Calculated properties

Formula & Space group & Functional & Mean atomic volume [Å³ per atom] \\
\hline
LiRh$_{2}$Zr & P4/mmm, No. 123 & HSE12 & 14.7 \\